r2SCAN+rVV10 with PBEsol's Born charges and ε∞ gives perovskite BaZrO3 with 6 Sn for Zr in 8 formula units (one quasi-random cell, stress-free, space group P4/mmm, pseudocubic axes a ≤ b ≤ c, single domain at 0 K and fixed strain) (remark: not checked against measurements) a permittivity between fields of ±1 MV/cm (along c) of 22.3, a polarization induced by 1 MV/cm (along c) of 1.88 μC/cm² and an energy density stored at 1 MV/cm (along c) of 0.94 J/cm³.

LDA predicts that (La, Li) co-doped rutile TiO₂ (1 Ti-site La and 1 interstitial Li in 16 f.u.) (most stable of the configurations considered, sp. gr. P1, a ≤ b (ideal rutile axes), single domain at 0 K, cell fixed at its stress-free shape and volume) (remark: the same calculation in r2SCAN+rVV10 missed its lab check; the rutile cell is partly reconstructed; the rutile cell can't hold a distortion that may lower it; undoped rutile TiO2 comes out much too soft) has a permittivity between fields of ±1 MV/cm (along c) of 193, a polarization induced by 1 MV/cm (along c, in the stiffer sense) of 16.77 μC/cm², an energy density stored at 1 MV/cm (along c, in the stiffer sense) of 8.33 J/cm³, a polarization induced by 1 MV/cm (along c, in the softer sense) of 17.24 μC/cm² and an energy density stored at 1 MV/cm (along c, in the softer sense) of 8.57 J/cm³.